compound & symmetry & functional & computed direct band gap [eV] \\
\hline
C₃H₄N₈O₄ & P1̄, no. 2 & r2SCAN+rVV10 & 3.18 \\
Rb2Mn3Se4 & Ibam & HSE06 & 3.34 \\